Computed values

ωB97X-D3(BJ) run on gaseous GeClI3⁺, doublet, cation of: chlorotriiodogermane finished: largest I–Ge–I bond angle = 117 deg